Simulation summary

Within DFT-r2SCAN, Sc₂Si₂O₇ (space group P2₁/c) is found to have an ε_∞ of 3.37, a lowest Γ-point optical vibrational wavenumber of 97 cm-1 and a highest phonon frequency at Γ with the non-analytical term correction of 1237 cm-1.

Within DFT-r2SCAN, OF₂ (space group Aea2) is found to have a ΔE_f of 0.02 eV/atom.

Na₄Cu₂GeSbS₂ (space group I4/mmm) was studied in vdW-DF3-opt2, where its calculated density equals 3.99 g/cm^3, its decomposition energy (negative if stable) equals 329 meV atom⁻¹ and its Fermi-level density of states equals 0.22 per eV per atom.

Cu₃Ge₁₅O₂₆ (space group P1) was studied in DFT-r2SCAN, where its calculated density equals 6.14 g/cm^3, its decomposition energy (negative if stable) equals 100 meV atom⁻¹, its cohesive energy (E_coh) equals 4.78 eV/atom and its Fermi-level density of states equals 0.09 per eV per atom.

Ag₂SiS₃ (space group Imm2) (bands: hse06, direction: fastest, kelvin: 300, field: 100, length: 50, height: 0.57) was studied in ensemble Monte Carlo (on r²SCAN's valleys corrected by HSE06, with an input set by hand) (remark: with an input chosen by hand), where its maximum of the electron velocity–field curve equals 1.80 10⁷ cm/s, its electric field to reach 90% of the maximum electron drift velocity equals 54 kV/cm, its electron drift velocity under an applied field of 100 kV/cm equals 1.75 10⁷ cm/s, its mean electron energy ⟨E⟩ (F = 100 kV/cm) equals 0.302 eV, its average electron velocity over the first 50 nm at 100 kV/cm equals 2.13 10⁷ cm/s and its electron drift mobility in the field direction from Monte Carlo simulation equals 480 cm² V⁻¹ s⁻¹.

Cs₄B₆Bi₅Sb₆ (space group F23) was studied in DFT-HSE06, where its theoretical lowest direct bandgap equals 0.82 eV, its calculated density equals 5.03 g/cm^3 and its decomposition energy (negative if stable) equals 30 meV atom⁻¹.

Within r²SCAN+rVV10, TlYTe₄ (space group P4/mcc) is found to have a modulus of rigidity (G) of 24 GPa and a modulus of elasticity in tension of 59 GPa.

Ta₄O (space group C2/m) was studied in DFT-PBEsol, where its bulk elastic modulus equals 244 GPa.

the AlP (2 0 1) surface (space group P4₂/mnm) was studied in r²SCAN+rVV10, where its E_surf equals 1.03 J/m².

Within DFT-r2SCAN, CrRu₅B₁₂ (space group P6̄2m) (spin-orbit: if heavy) is found to have an ω_log of 34.7 meV and a λ × mean-squared phonon energy from r2SCAN (SOC correction included, if any) of 431 meV².

Within r²SCAN+rVV10, HfSnO₃ (space group R3m) is found to have a modulus of rigidity (G) of 58 GPa and a modulus of elasticity in tension of 151 GPa.

As₂Se₅ (space group Fdd2) was studied in r²SCAN+rVV10, where its mean atomic volume equals 30.6 Å³/atom.

Within phonons alone in r²SCAN, at 300 K, NbRu3RhGa3 (space group R-3m) (spin-orbit: if heavy) is found to have a phonon-limited electrical resistivity at 300 K (r2SCAN, including any spin-orbit correction) of 11.75 μΩ·cm and an electron mean free path λ at 300 K (r2SCAN, with any SOC correction) of 14.2 nm.

Ba₁₃GeO₁₄ (space group P2₁/m) (gap: HSE06, wavelength: 589, thickness: 500) was studied in r²SCAN with independent particles and HSE06's gap, at long wavelengths, where its n(0) (IPA) equals 1.98 and its static birefringence Δn (IPA) equals 0.133.

TlTaW₂Se₆ (space group P6̄2m) (temperature: 300) was studied in r²SCAN+rVV10, where its lattice thermal conductivity along the most conductive direction at 300 K (BTE, r2SCAN) equals 7.51 W/mK, its lattice contribution to the thermal conductivity at 300 K (directional average, single isotope per element, r2SCAN + BTE) equals 5.47 W/mK, its r2SCAN BTE 4ph share of heat-carrying phonon scattering at T = 300 K equals 13.0 %, its cutoff MFP giving half of the total lattice thermal conductivity at 300 K by the BTE with the r2SCAN meta-GGA equals 29.0 nm, its lattice contribution to the thermal conductivity along a at 300 K (Boltzmann transport, r2SCAN functional) equals 7.51 W/mK and its phonon thermal conductivity along b at 300 K from r²SCAN Boltzmann transport calculations equals 7.51 W/mK.

Li₂BC₉ (space group Amm2) was studied in DFT-r2SCAN, where its calculated density equals 2.15 g/cm^3, its decomposition energy (negative if stable) equals 5 meV atom⁻¹, its cohesive energy (E_coh) equals 6.61 eV/atom and its Fermi-level density of states equals 0.13 per eV per atom.

WO2 (space group R3m) was studied in DFT-HSE06, where its theoretical VBM–CBM gap equals 1.64 eV.

Within r²SCAN, from the Fermi surface, AgTe₂ (space group P3̄m1) is found to have a mean plasma energy ħω_p of 6.88 eV.

NaPt₂S₃ (space group P6₃mc) was studied in optB86b-vdW, where its calculated density equals 6.96 g/cm^3 and its decomposition energy (negative if stable) equals -4 meV atom⁻¹.

Within r²SCAN+rVV10, Pb7Sb2F20 (space group C2/m) is found to have a ΔE_f of -2.56 eV/atom.

Within DFT-r2SCAN, Ti₄Pt₄AlGe₃ (space group P4̄3m) is found to have a ΔE_f of -0.95 eV/atom.

Within r²SCAN+rVV10, the Ba₃Bi₂O (1 5 0) surface (space group Cmcm) is found to have an E_surf of 0.51 J/m².

CdHfN2 (space group R-3m) was studied in DFT-HSE06, where its theoretical lowest direct bandgap equals 3.27 eV.

Within r²SCAN+rVV10, Sc₂AsSe (space group R3̄m) is found to have a net spin moment of 0.00 μB/atom.